Calculated properties

Compound & System & Functional & Remark & Result \\
\hline
wurtzite GaN with 16.7% Y on the cation sublattice & (0001) film, -1% epitaxial strain, one Ga$_{40}$Y$_{8}$N$_{48}$ SQS supercell, single-domain state & r2SCAN+rVV10 & not checked against measurements & piezoelectric constant e33 1.13 C/m²; piezoelectric constant e31 -0.65 C/m²; piezoelectric constant e15 -0.43 C/m²; piezoelectric constant e31,f of a clamped film -1.10 C/m² \\
wurtzite AlN:Hf with 6.25% cation-site substitution and 2.08% of cation sites vacant for charge compensation & (0001) film, -3% epitaxial strain, one Al$_{44}$Hf$_{3}$N$_{48}$ SQS supercell, single-domain state & GGA-PBEsol & not checked against measurements & piezoelectric constant e33 1.16 C/m²; piezoelectric constant e31 -0.74 C/m²; piezoelectric constant e15 -0.58 C/m²; piezoelectric constant e31,f of a clamped film -1.09 C/m² \\
HfO$_{2}$:(Sc,Nb) in the polar Pca2₁ phase, on 3.12% and 3.12% of cation sites respectively & at zero stress, single quasirandom Hf$_{30}$ScNbO$_{64}$ supercell without domain walls, tensor axes: 1 long axis, 3 along P (P = 0 in fluorite) & GGA-PBEsol & not checked against measurements & piezoelectric constant e33 -1.32 C/m²; piezoelectric constant e31 -1.64 C/m²; piezoelectric constant e32 -1.44 C/m²; piezoelectric constant e15 -0.25 C/m²; piezoelectric constant e24 0.70 C/m² \\
w-AlN with Ca at 18.8% of the metal sites and charge-balancing vacancies at 6.25% of the N sites & single-domain, fully relaxed Al$_{39}$Ca$_{9}$N$_{45}$ supercell, one special quasi-random structure & r2SCAN+rVV10 & not checked against measurements & piezoelectric constant e33 1.27 C/m²; piezoelectric constant e31 -0.55 C/m²; piezoelectric constant e15 -0.32 C/m²; piezoelectric constant e31,f of a clamped film -1.10 C/m² \\
(Mg, Ti)-codoped w-AlN with Mg on 8.33% and Ti on 8.33% of cation sites & (0001) film, +3% epitaxial strain, one Al$_{40}$Mg$_{4}$Ti$_{4}$N$_{48}$ SQS supercell, single-domain state & GGA-PBEsol & not checked against measurements & piezoelectric constant e33 2.88 C/m²; piezoelectric constant e31 -0.50 C/m²; piezoelectric constant e15 -0.11 C/m²; piezoelectric constant e31,f of a clamped film -2.21 C/m² \\
Gd-doped polar orthorhombic HfO$_{2}$ (Pca2₁) with Gd on 6.25% of cation sites and charge-compensating vacancies on 1.56% of O sites & (001) layer strained biaxially by -1%, random alloy modelled by a single Hf$_{30}$Gd$_{2}$O$_{63}$ SQS, no domain walls, long axis as 1 and polarization direction as 3, fluorite taken as the nonpolar reference & LDA & not checked against measurements & piezoelectric constant e33 -1.25 C/m²; piezoelectric constant e31 -0.78 C/m²; piezoelectric constant e32 -1.38 C/m²; piezoelectric constant e15 -0.02 C/m²; piezoelectric constant e24 0.75 C/m² \\
wurtzite-type Al$_{0.75}$Sc$_{0.25}$N containing O at 12.5% of anion sites and charge-balancing cation vacancies at 4.17% of cation sites & single-domain, fully relaxed Al$_{34}$Sc$_{12}$N$_{42}$O$_{6}$ supercell, one special quasi-random structure & HSE & not checked against measurements & piezoelectric constant e33 2.00 C/m²; piezoelectric constant e31 -0.58 C/m²; piezoelectric constant e15 -0.23 C/m²; piezoelectric constant e31,f of a clamped film -1.58 C/m² \\
(Zn, Ti)-codoped w-GaN with Zn on 16.7% and Ti on 16.7% of cation sites & (0001) film, 0% epitaxial strain, one Ga$_{32}$Zn$_{8}$Ti$_{8}$N$_{48}$ SQS supercell, single-domain state & GGA-PBEsol & not checked against measurements & piezoelectric constant e33 0.96 C/m²; piezoelectric constant e31 -0.42 C/m²; piezoelectric constant e15 -0.22 C/m²; piezoelectric constant e31,f of a clamped film -0.77 C/m² \\
wurtzite GaN with B on 25% of the cation sites & stress-free, one quasi-random Ga36B12N48 cell, single domain & r²SCAN & not checked against measurements & piezoelectric constant e33 -0.10 C/m²; piezoelectric constant e31 -0.34 C/m²; piezoelectric constant e15 -0.15 C/m²; piezoelectric constant e31,f of a clamped film -0.31 C/m² \\
(Li, Si)-codoped w-GaN with Li on 8.33% and Si on 16.7% of cation sites & single-domain, fully relaxed Ga$_{36}$Si$_{8}$Li$_{4}$N$_{48}$ supercell, one special quasi-random structure & r²SCAN & not checked against measurements & piezoelectric constant e33 0.73 C/m²; piezoelectric constant e31 -0.34 C/m²; piezoelectric constant e15 -0.25 C/m²; piezoelectric constant e31,f of a clamped film -0.51 C/m² \\
wurtzite AlN with Sc on 50% of the cation sites, with the dopants filling whole columns along c & stress-free, Al24Sc24N48 cell, single domain & r²SCAN & functionals disagree widely & piezoelectric constant e33 3.30 C/m² \\
wurtzite Zn$_{0.67}$Mg$_{0.33}$O with 4.17% uncompensated vacancies on the oxygen sublattice & single-domain, fully relaxed Zn$_{32}$Mg$_{16}$O$_{46}$ supercell, one special quasi-random structure & r2SCAN+rVV10 & not checked against measurements & piezoelectric constant e33 1.43 C/m²; piezoelectric constant e31 -0.58 C/m²; piezoelectric constant e15 -0.41 C/m²; piezoelectric constant e31,f of a clamped film -1.38 C/m² \\